Simulation summary

Ga2AlN3 (P3m1), (11-20) surface, 6.3 Å film by PBEsol => electron affinity (EA) 3.94 eV